amorphous InZnO_x (In/Zn = 1/2), O atom (bonded to 2 In and 2 Zn; to 2 In and 3 Zn without the defect; 3.31 Å from the defect) at an O vacancy with one H 2.4 Å away (charge -1; as H on metal; the missing O was bonded to 2 In and 2 Zn; the metals nearest to the vacant site are In at 1.8 Å, Zn at 2.2 Å, In at 2.4 Å, Zn at 2.4 Å and Zn at 3.5 Å) by DFT (r2SCAN) (remark: not checked against measurements; a learned potential made the glass; it may ionize in a larger cell; metals trap two of the electrons, and in HSE06 such forms are almost never as stable as charge +1; without the cell's charged background, about 0.2 eV higher per unit of positive charge; with the core hole its sign may differ) => O 1s binding energy shift without final-state effects, relative to the O average in the defect-free film -0.63 eV, O 1s binding energy shift in the initial-state approximation, relative to the same atom without the defect -0.01 eV
Ir(111), with a quarter layer of O in fcc hollows (2×2), band of the O-H stretch of weakly hydrogen-bonded OH bonded to two Ir (one mode per cell) at the reacting site after the step Ru(EtCp)2 → C14H17Ru* + H* (Ru(EtCp)2 dissociates at a C-H bond of an ethyl's CH3), cell area 1.0 nm² by r2SCAN+rVV10 (remark: such values missed their lab check in r2SCAN+rVV10; the product may have lower forms; rough for a hydrogen-bonded group) => Morse estimate of the anharmonic vibrational wave number 3421 cm⁻¹
α-quartz SiO2(10-10) with 7.6 vicinal silanols per nm², band of the symmetric C-H stretch of CH3 bonded to Si (3 modes per cell) at the reacting site after the step O-H* + SiMe3(NMe2) → O-SiMe3* + HNMe2, 1.3 nm² cell by r2SCAN+rVV10 (remark: such values missed their lab check in r2SCAN+rVV10; the product may have lower forms) => harmonic wave number of the lowest-energy mode in the band 3011 cm⁻¹, harmonic wavenumber of the highest mode in the band 3024 cm⁻¹
monoclinic hafnia, Si–Lu defect pair (Si_Hf–Lu_Hf), charge 0, spin 1/2, about C1 symmetry, nucleus: O with 3 Hf at 2.11 to 2.16 Å and 1 O at 2.12 Å, with the most spin by hybrid DFT (HSE06) (remark: a lower, rearranged state exists) => isotropic hyperfine interaction with the oxygen-17 nucleus -76.3 MHz, ¹⁷O anisotropic HFCC A_aniso (A∥ = A_iso + 2A_aniso) -79.9 MHz, ¹⁷O NQCC -6.78 MHz, electric field gradient asymmetry parameter 0.20, Voronoi atomic spin population ρ 0.485 electrons, PAW-sphere s spin population of the atom 0.013 electrons
F_i in a-In-Ga-Zn-O (In:Ga:Zn = 1:1:2), site where it relaxes to a fluoride ion in the -1 charge state, F coordinated to two In (2.19, 2.20 Å) and one Zn (2.27 Å), Fermi level at the CBM, referenced to ½F2 by DD-PBE0 (remark: a learned potential made the glass; not checked against measurements; one site in one model) => defect formation energy E^f[X^q] for q = -1 -3.89 eV
amorphous indium gallium zinc oxide with an atomic ratio of In:Ga:Zn = 2:1:3, O atom (bonded to 3 Zn; 3.31 Å from the defect) at an O vacancy with one H 3.6 Å away (charge -1; as H on metal; the missing O was bonded to 1 In, 2 Ga and 1 Zn; the metals nearest to the vacant site are Ga at 1.3 Å, In at 1.7 Å, Zn at 2.7 Å, Ga at 3.1 Å and Zn at 3.3 Å) by LAK on r2SCAN geometries (remark: such values missed their lab check; a learned potential made the glass; metals trap two of the electrons, and in HSE06 such forms are almost never as stable as charge +1; the sign means little, as η is near 1) => nuclear quadrupole coupling constant C_Q of ¹⁷O 2.09 MHz
fully OH-passivated Si(111) (one group on each first-layer atom), those unreacted O-H bonds that were held in place (4 per cell) around the step O-H* + SiMe3(NMe2) → O-SiMe3* + HNMe2, cell area 1.2 nm² by finite-field PBEsol (remark: not checked against measurements; an idealized termination; each bond is taken as a local mode) => total IR int. of their str. modes (before step, out-of-plane E-field) 51 km/mol
Mg-doped 3C-SiC (F-43m) with 3.12% of the C sites substituted (1.5×10²¹ cm⁻³), non-SOC calculation, ordered array of charge-neutral dopants, undoped r2SCAN cell parameters, dopant point group 3m by LAK on r2SCAN geometries (remark: not checked against measurements; another form is close in energy, and other methods may prefer it) => ΔE_VBM (doped minus undoped, host cores aligned) -0.172 eV, valence-band-edge spectral weight after doping 78 %, Mg contribution to the valence band maximum 0.3 %, doping-induced conduction band edge shift (aligned at the host cores) -0.021 eV, remaining spectral weight at the bottom of the conduction band 86 %, Mg character of the CBM 3.1 %
the reaction RhCl(CO)2* + H* → Rh(CO)2* + HCl* on Rh(211) precovered with 11.2 H per nm², 1.07 nm² cell by r2SCAN+rVV10//rev-vdW-DF2 (remark: the same calculation in rev-vdW-DF2 missed its lab check on clean surfaces' barriers; the barrier may be too low, as DFT didn't follow the whole path; DFT didn't follow the whole path; the slab's lower magnetic state isn't used) => barrier height from the separately adsorbed reactants 1.54 eV
bare Cu2O(111), ordered monolayer of the amine C4H11N (R-NH2 → RNH2*, R = butyl) by BEEF-vdW on rev-vdW-DF2 geometries (remark: not checked against measurements; a non-stoichiometric surface may be more stable; a small difference, which magnifies errors; at one density or more, not every molecule is bonded to the surface; at one density or more, includes a rearrangement of the surface) => reaction energy ΔE_r per molecule inserted into the monolayer (from 3.23 to 4.84 molecules/nm², negative if downhill) -0.4 eV
monoclinic ZrO2 (P21/c), Ga on Zr's site next to Nb on Zr's site, charge -1, spin 1/2, about C1 symmetry, nucleus: Nb with 7 O at 1.99 to 2.28 Å, part of the defect and with the most spin by r2SCAN on HSE06 geometries (remark: transition-metal guests' couplings missed their lab check; the orbital term is left out, and may be large; in a test radical the isotropic part was over 25% off the all-electron value) => dipolar ⁹³Nb hyperfine coupling T (A∥ = A_iso + 2T) 96.0 MHz
H2* dissociation to 2 H* on CH3/Ru(0001) at a coverage of 6.9 CH3/nm², surface cell area 1.02 nm² by rev-vdW-DF2 (remark: this method missed its lab check on clean surfaces' barriers) => E_TS − E_IS, with the adsorbed reactant as initial state 0.01 eV, E_a,rev (from separately adsorbed products) 0.36 eV, transition-state energy relative to the gas-phase reactant -0.39 eV, TS energy shift, covered minus clean surface, gas-referenced 0.10 eV
amorphous InGaO_x (In/Ga = 1/2), O atom (bonded to 2 In and 1 Ga at 1.80 to 2.31 Å), sample 8, generated by quenching, no defect introduced by DFT (r2SCAN) (remark: such values missed their lab check; a learned potential made the glass) => nuclear quadrupole coupling constant C_Q of ¹⁷O 4.82 MHz, quadrupolar asymmetry parameter η_Q 0.60
iron cluster (n = 6) on a monolayer MoSe2 support, most stable structure located, not reacted with the substrate by HSE06+D3(BJ)//r2SCAN+rVV10 (remark: the same calculation in r2SCAN+rVV10 missed its lab check; rests on an intact structure that is metastable against reacting with the surface) => average adatom–adatom binding energy per atom of the cluster, isolated-adatom reference (positive = attractive) 1.07 eV, per-atom atomisation energy of the adsorbed cluster into gas-phase atoms, leaving the clean slab 1.95 eV, splitting energy into 4-atom + 2-atom adsorbed clusters 2.79 eV
third intermediate in the aqueous cleavage of the Si-O bond of Si(CH2CH2CF3)(OH)2-OSiH3 (a cluster model of a low-k film or a silane's monolayer) by HF with H3O⁺, 3 further explicit waters, etchant at 1 mol/L, its parts already together, associative path; at this point: adduct by B3LYP-D4/C-PCM => interatomic distance r(Si-O) for the bond to the departing group 2.084 Å, d(Si–F) of the new bond 1.687 Å, ∠(new bond, bond to LG) 175 °
otherwise H-terminated Ge(110), reaction I* + H* → HI(g) (recombinative desorption) at two top atoms that face each other across a trough (Ge-I and Sn-H), 1.36 nm² surface cell by r2SCAN+rVV10 (remark: this method missed its lab check on barriers; no saddle was found) => E_a 2.32 eV
orthorhombic-phase Hf0.5Zr0.5O2 layer contacted on both sides by tungsten (001), W atom (bonded to 1 H at 1.81 Å and 8 W at 2.64 to 3.33 Å; bonded to the added H; in the electrode's outer plane that the polarization points away from) at interstitial H (1.5 Å into the orthorhombic Hf0.5Zr0.5O2 from the electrode's outer plane that the polarization points away from) in a stack by LAK ΔSCF on r2SCAN geometries (remark: atoms' shifts narrowly missed their lab check; one small model of the interface) => W 4f7/2 BE (vs. E_F, calibrated to one measured line) 30.76 eV, shift in the tungsten 4f binding energy from its average in the interior of the electrode in the structure without the defect -0.25 eV
amorphous InZnO_x (In/Zn = 1/5), O atom (neighbours Zn at 1.97 Å (which has 4 O), Zn at 2.05 Å (4 O), Zn at 2.07 Å (4 O), In at 2.18 Å (3 O); 2.74 Å from the defect) at an O vacancy with one H 2.7 Å away (charge 0; as H on metal; the missing O was bonded to 1 In and 2 Zn; the metals nearest to the vacant site are In at 1.7 Å, Zn at 2.2 Å, Zn at 2.5 Å, Zn at 2.6 Å and Zn at 3.1 Å) by DFT (r2SCAN) (remark: not checked against measurements; a learned potential made the glass; this form is never the stable one in HSE06) => isotropic hyperfine interaction constant of the ¹⁷O nucleus -28.3 MHz, principal value of A(¹⁷O) with the smallest magnitude -14.7 MHz, intermediate-magnitude principal component of the oxygen-17 hyperfine interaction -14.9 MHz, ¹⁷O hyperfine coupling A_zz (largest-magnitude principal value) -55.4 MHz
H2F3⁻ pathway for Si–N cleavage of the SiO_xN_y model cluster Si(OSiH3)(NH2)2-NHSiH3 in water, explicit solvation by 3 further H2O, 1 mol dm⁻³ etchant, by an associative mechanism by ωB97M-V/C-PCM//B3LYP-D4 (remark: this method missed its lab check; probably overstates the barrier, as another protonated group would leave first; ωB97M-V's Si-N barriers are far below those from measured etch rates) => Gibbs free energy of activation ΔG‡ at 25 °C for the greatest climb from the reactants or any previously reached minimum 54.3 kJ/mol, log10 of the Eyring rate constant per bond (s⁻¹) at 25 °C and 1 M etchant 3.3
aqueous-phase hydrolysis of the Si-N linkage by water in the SiF3-NHSi(CH3)3 cluster representing SiCN, pure water, 3 explicit water molecules added, via the associative pathway by ωB97M-V/SMD//B3LYP-D4 (remark: this method missed its lab check; no saddle was found, so a constrained structure stands in for it) => ΔG‡ of TS4 (Si–N bond scission) measured from the separated reactants at 25 °C 5.7 kJ/mol
wurtzite GaN (P63mc), interstitial F next to interstitial F, charge -2, Cs symmetry, atom: the other of the defect's two F, with 3 Ga as neighbours by DFT (r2SCAN) => Einstein wavenumber ν̃_E in the stiffest direction with the remaining atoms held fixed 504 cm⁻¹, Einstein-oscillator wavenumber ν̃_E for one atom vibrating along its second-stiffest axis in an otherwise rigid lattice 370 cm⁻¹, lowest vibrational wavenumber from the single-atom partial Hessian (all other atoms frozen) 310 cm⁻¹
titanium carbide (TiC) (No. 225), V_C–O complex, vacancy creation plus O insertion beside 6 Ti, H2O dissociating to supply O and give off H2, removed C at the pure element's chemical potential by DFT (r2SCAN) (remark: not checked against measurements) => energy of solution ΔE_sol (ZPE not included) -2.00 eV, zero-point-corrected energy of solution ΔE_sol -2.23 eV
tungsten mononitride (WN) (No. 221), substitutional Be on the W site (Be_W), Δμ_i ≤ 0 and vacancy E_f ≥ 0 as the only bounds on the rich limits, no limits from other compounds by RPBE on r2SCAN geometries (remark: not checked against measurements) => solution energy of Be under W-rich conditions, relative to bulk Be 1.82 eV, solution energy of Be under N-rich conditions, relative to bulk Be 1.34 eV
MFM capacitor at V = 0 (film: Pca21 ZrO2 (001), both electrodes: Mo (110)), 8 cation planes thick, bcc Mo strained to fit the film, abrupt single-domain model, polarization counted from cubic fluorite, with 1/2 N added for each outermost cation at its top interface, polarized away from the top interface, at the interface that the polarization points away from by r2SCAN+rVV10 (remark: not checked against measurements) => number of contacts per unit area between film Zr and electrode Mo atoms 25.0 per nm², minimum distance between Zr in the film and Mo in the electrode 2.91 Å, average Zr–Mo contact length (Zr in the film, Mo in the electrode) 3.51 Å